| formula | symmetry | case | method | remark | result |
|---|---|---|---|---|---|
| Co3AgCu2 | P3m1, No. 156 | - | PBEsol | - | elastic constant C13 102.5 GPa; elastic constant C33 305.6 GPa; elastic constant C44 59.98 GPa; largest spin moment on one atom 1.716 μB; Poisson's ratio (Hill average) 0.318; longitudinal speed of sound in a polycrystal 5.406 km/s |
| PdNi2B(010) slab | Cmcm, No. 63 | 8.3-Å-thick slab | LDA | - | density of states within about 0.2 eV of the Fermi level 0.695 states/eV per atom |
| YScGa | - | (100) film, ~8 Å thick, indexed on the ordered crystal's axes, outermost Ga replaced by In | HSE06 | - | density of states within about 0.2 eV of the Fermi level 1.131 states/eV per atom |
| La2O(110) slab | P4/mmm, No. 123 | 5.1-Å-thick slab | PBEsol | - | surface energy 0.80 J/m² |
| Na2FeBr4 | Cmmm, No. 65 | Se-for-Br substitution (4-fold site), site fraction 1/16 | r2SCAN | - | lattice constant a 8.416 Å; lattice constant b 11.55 Å; lattice constant c 4.125 Å; mean distance from the doped site to its 4 nearest neighbours 2.662 Å; change in volume per atom 1.649 % |
| Hf2SiGeO8 | I-4m2, No. 119 | - | r2SCAN | - | theoretical band gap 5.62 eV |
| HfZrSSe3 | P-3m1, No. 164 | Bi-for-Hf substitution, site fraction 1/8 | LDA | doubtful: it includes the strain energy of another functional's geometry | substitution energy 4.27 eV |
| Ti2Te3(100) slab | C2/m, No. 12 | 18.0-Å-thick slab | HSE06 | doubtful | electron affinity 4.20 eV |
| NbW2 | P-3m1 | (10-10) surface, 3.9 Å film | rev-vdW-DF2 | - | density of states within about 0.2 eV of the Fermi level 1.103 states/eV per atom |
| In4GaAs4Sb(100) slab | I-4m2, No. 119 | 8.6-Å-thick slab | r2SCAN | - | surface energy 0.51 J/m² |
| Sc4Pt2AuAg | R-3m, No. 166 | neutral antisite Pt on the Au sublattice, cell size N_atoms = 32 | r²SCAN+SOC | - | density of states within about 0.4 eV of the Fermi level 0.640 states/eV per atom |
| Ba2LaNbO6 | C2/m, No. 12 | Ir-for-Nb substitution, site fraction 1/4 | HSE06 | - | theoretical widest gap near the Fermi level 1.705 eV; theoretical gap between filled and empty levels 1.705 eV; net spin moment of the cell 2 μB |